## Ba3In2O5Se [P4/mmm]
r²SCAN results
remark: without LO-TO splitting
highest zone-center phonon: 692 cm⁻¹

## SnCr2CdO6 [R3]
SevenNet-0 (machine-learned potential) results
remark: without LO-TO splitting
highest zone-center phonon: 604 cm⁻¹

## In3BSb4 [P4/mmm]
PET-MAD-S 1.6 (machine-learned potential) results
remark: without LO-TO splitting
highest zone-center phonon: 585 cm⁻¹

## CsMg4SbBi2 [P4/mmm]
LDA results
remark: without LO-TO splitting
highest zone-center phonon: 271 cm⁻¹